Computed values

Task: estimate the r2SCAN+rVV10 result for Ga(NMe2)3 adsorbed on hydroxylated bixbyite In2O3(111), with 3.4 bridging OH per nm² (coverage 0.56 per nm², intact) (remark: a bond of the surface opens).
Answer: shortest N-In bond length between adsorbate and surface 2.32 Å, shortest Ga-O bond length between adsorbate and surface 1.87 Å, largest Δd(Ga-N) on adsorption 0.136 Å, largest Δd(C-N) on adsorption 0.040 Å and largest Δd(C-H) on adsorption -0.010 Å